First-principles data

formula & space group & case & functional & remark & result & experimental value \\
\hline
NbRuRhPt & Pmmm & - & r²SCAN & - & computed band gap 0.00 eV & - \\
rock salt hafnium monocarbide & Fm3̄m, cubic & - & r²SCAN & - & bulk modulus 253 GPa & bulk modulus 241 GPa (298 K) \\
Al₆InN₈Sc & P3m1, trigonal & - & r²SCAN & doubtful: two programs disagree under PBEsol & lattice thermal conductivity in the c direction at room temperature 15.61 W/(m·K) & - \\
SrCaAu2Zn & Imm2 & - & r²SCAN-L & - & near-Fermi-level density of states (DOS, window half-width ≈ 0.2 eV) 0.448 states/eV per atom & - \\
LaScAu2Ga2 & C2/m & - & HSE06 & - & volume per atom 21.1 Å3/atom & - \\
Bi₃ScSe₂Te₄ & Pm, monoclinic & - & rVV10 & - & bulk modulus 32 GPa & - \\
Al5Ga & Cmmm & - & r²SCAN & - & near-Fermi-level density of states (DOS, window half-width ≈ 0.2 eV) 0.380 states/eV per atom & - \\
Ag₂CO₃ (silver(I) carbonate) & P2₁/m, monoclinic & at a pressure of 7.5 GPa & PBEsol & - & lowest zone-center optical phonon frequency (negative if imaginary) 20.24 cm-1 & - \\